{"formula": "zinc blende cadmium telluride", "case": "Te_Cd center, charge +2, atom: Cd with 4 Te at 2.81 to 2.94 Å, 4.7 Å from the defect", "xc": "PBEsol ΔSCF on r²SCAN geometries", "remark": "such values missed their lab check, which had only other elements", "Cd 3d core-level shift relative to the perfect crystal [eV]": 0.51}